Within PBEsol ΔSCF on r2SCAN geometries, an aluminum–titanium defect pair (Al_Si–Ti_Hf) in hafnon (hafnium silicate) (charge -1, atom: O with 1 Al at 1.75 Å, 1 Ti at 1.89 Å and 1 Hf at 2.27 Å, 1.7 Å from the defect) (remark: such values missed their lab check) is found to have a binding-energy shift of the O 1s photoemission peak from its position in the defect-free material of -1.08 eV.